monoclinic MgGeN2 (space group Cm) / DFT-r2SCAN / effective mass of electrons 0.23 m0